With PBE+D3, we obtain for AlInCdO$_{4}$ [R3m, No. 160] (+1% uniaxial deformation along [0001]) (remark: doubtful: the differences between the cells may be largely numerical noise or rounding) a direction-averaged hole mass m$_{h}$ (harmonic mean) of 2.847 m_e.

With PBEsol, we obtain for Hf$_{8}$O$_{13}$ [R$\bar{3}$, No. 148] (biaxially strained by -0.8% in the (10$\bar{1}$0) plane) (remark: doubtful) a direction-averaged hole mass m$_{h}$ (harmonic mean) of 0.651 m_e.

With LDA, we obtain for ScGaO$_{3}$ [R3c, No. 161] (at the lattice parameters of GaAlO$_{3}$) (remark: doubtful) a direction-averaged hole mass m$_{h}$ (harmonic mean) of 1.846 m_e.

With PBE, we obtain for ordered Hg$_{0.375}$Zn$_{0.625}$S [P3m1, No. 156] a direction-averaged hole mass m$_{h}$ (harmonic mean) of 0.315 m_e.

Calculations on BaPbZr2O6 [Pmm2] (+3% uniaxial strain along [001], other dimensions held) with r2SCAN (remark: doubtful) yield a direction-averaged hole mass m$_{h}$ (harmonic mean) of 1.892 m_e.

With BLYP, we obtain for Zn$_{5}$MgS$_{6}$ [R3, No. 146] a direction-averaged hole mass m$_{h}$ (harmonic mean) of 0.437 m_e.

Calculations on Hf2ZrGeO8 [R3m] with r2SCAN+D3(BJ) yield a direction-averaged hole mass m$_{h}$ (harmonic mean) of 1.104 m_e.

Calculations on ScAlO$_{3}$ (scandium orthoaluminate) [R3m, No. 160] (+2% uniaxial deformation along [11$\bar{2}$0]) with LDA yield a direction-averaged hole mass m$_{h}$ (harmonic mean) of 0.896 m_e.

With r2SCAN, we obtain for InGaSe2 [I222] (remark: doubtful: the gap is so narrow that the bands may be inverted) a direction-averaged hole mass m$_{h}$ (harmonic mean) of 0.466 m_e.

Calculations on InVO$_{4}$ (indium orthovanadate) [Cmmm, No. 65] with PBE yield a direction-averaged hole mass m$_{h}$ (harmonic mean) of 2.017 m_e.

With PBEsol, we obtain for LuTaO$_{4}$ (lutetium orthotantalate) [P$\bar{4}$m2, No. 115] a direction-averaged hole mass m$_{h}$ (harmonic mean) of 1.311 m_e.

With PBEsol, we obtain for ZnMgSiGeO$_{6}$ [R3, No. 146] (biaxially strained by +3% in the (0001) plane, cell otherwise fixed) (remark: doubtful) a direction-averaged hole mass m$_{h}$ (harmonic mean) of 3.266 m_e.

Calculations on Ruddlesden–Popper Zr$_{2}$Ba$_{3}$O$_{7}$ with r2SCAN (remark: doubtful) yield a direction-averaged hole mass m$_{h}$ (harmonic mean) of 1.495 m_e.

Calculations on MgS (magnesium monosulfide) [P6$_{3}$mc, No. 186] (biaxially strained by +2% in the (0001) plane, cell otherwise fixed) with LDA yield a direction-averaged hole mass m$_{h}$ (harmonic mean) of 0.638 m_e, an elastic strain energy of 7.397 meV atom⁻¹ and an average in-plane stress (σ$_{xx}$ + σ$_{yy}$)/2 (tensile > 0) of 2.549 GPa.

With PBE, we obtain for Na$_{2}$H$_{2}$OSe [Pm, No. 6] (external pressure of 12 GPa) a direction-averaged hole mass m$_{h}$ (harmonic mean) of 0.693 m_e.

Calculations on ordered Mo$_{0.75}$W$_{0.25}$S$_{2}$ [Pmm2, No. 25] (biaxially strained by +1.6% in the (010) plane) with PBE yield a direction-averaged hole mass m$_{h}$ (harmonic mean) of 0.639 m_e.

Calculations on AlScYN$_{3}$ [Imm2, No. 44] (+2.4% uniaxial deformation along [001]) with r2SCAN yield a direction-averaged hole mass m$_{h}$ (harmonic mean) of 0.406 m_e, an elastic strain energy of 7.330 meV atom⁻¹ and a uniaxial stress (tension positive) of 8.429 GPa.

Calculations on SrAgSBr [P4/nmm] with LAK (remark: doubtful) yield a direction-averaged hole mass m$_{h}$ (harmonic mean) of 1.295 m_e.

Calculations on NbTaK$_{2}$O$_{6}$ [P4/mmm, No. 123] (external pressure of 10 GPa) with PBE (remark: doubtful) yield a direction-averaged hole mass m$_{h}$ (harmonic mean) of 1.476 m_e.

Calculations on ordered Al$_{0.5}$Ga$_{1.5}$O$_{3}$ [R3, No. 146] (biaxially strained by -1.5% in the (0001) plane) with PBEsol yield a direction-averaged hole mass m$_{h}$ (harmonic mean) of 1.384 m_e.

Calculations on AlGa$_{3}$In$_{2}$P$_{6}$ [P3m1, No. 156] with r2SCAN yield a direction-averaged hole mass m$_{h}$ (harmonic mean) of 0.275 m_e.

With PBE, we obtain for ordered Hf$_{0.75}$Zr$_{0.25}$S$_{2}$ [I$\bar{4}$2m, No. 121] a direction-averaged hole mass m$_{h}$ (harmonic mean) of 0.405 m_e.

Calculations on AlGa$_{5}$As$_{6}$ [R3, No. 146] with PBEsol yield a direction-averaged hole mass m$_{h}$ (harmonic mean) of 0.113 m_e.

Calculations on NbScBa$_{2}$O$_{6}$ [P4/mmm, No. 123] (+1% uniaxial deformation along [110]) with revTPSS (remark: doubtful) yield a direction-averaged hole mass m$_{h}$ (harmonic mean) of 1.587 m_e.